ZrIBr (No. 11), temperature: 300 by r2SCAN+rVV10 => share of the heat-carrying phonons' scattering that is by four-phonon collisions at 300 K by the Boltzmann equation in r2SCAN 4 %, free path beyond which half of the heat is carried at 300 K by the Boltzmann equation in r2SCAN 40.5 nm